At the ωB97M-V/SMD//B3LYP-D4 with 12 explicit outer waters level, the aqueous C5H10NO4⁺ ion (singlet, protonated at amine N and carboxyl O ×2; ligand, in any protonation state: L-glutamate) shows an average summed intrinsic atomic orbital charge of the outer-sphere waters of 0.24 e.